HfTi2S6 (space group No. 162) by r²SCAN+D3(BJ) -> unit cell dimension a 6.035 Å, lattice constant c 5.760 Å, mass density 4.265 g cm⁻³, mean nearest-neighbour distance 2.441 Å, distance from sulfur to the closest atom in its first coordination shell 2.432 Å, longest S–neighbour distance in the first coordination sphere 2.515 Å
Al2NP (space group No. 160), -3.6% biaxial strain in the (0001) plane by r²SCAN+D3(BJ) -> cell volume per atom 14 A^3/atom
GaP (space group No. 187) by PBEsol -> polycrystalline longitudinal sound velocity 5.067 km s⁻¹, v_t (polycrystal) 2.490 km s⁻¹, Debye temperature from elastic constants 323.5 K [lab value: GaP (F-43m): longitudinal speed of sound 6.32 km/s (298 K), transverse speed of sound 3.75 km/s; GaP (cubic, F-43m): Debye temperature 460 K]
chalcopyrite CdGeAs2 (space group I-42d) by LDA -> cell volume per atom 24 A^3/atom